Simulation summary

monoclinic V7CrC4O4 in Cm, monoclinic by SevenNet-l3i5 (machine-learned potential) => energy of mixing from V2CO and Cr2CO in the P63/mmc structure -15.36 meV/atom